We ran r²SCAN+rVV10 on Mn2(NH3)(NH2)N (space group P-1) and found that its E_form is -0.36 eV per atom.